Calculated properties

CaMg<sub>2</sub>Cu<sub>2</sub> in No. 139, neutral Ca<sub>Cu</sub>, 25-atom supercell / DFT (PBEsol) / N(E) within ~0.4 eV of E<sub>F</sub> 0.521 states/eV per atom
PbReF6 in R-3, neutral Re interstitial, 32-atom cell, from the pure elements / hybrid DFT (HSE06) (remark: doubtful: it includes the strain energy of another functional's geometry) / E<sub>f</sub> 4.5 eV